Simulation summary

## monoclinic Sc8As4S3 in No. 12
PBEsol results
formation enthalpy: -1.56 eV per atom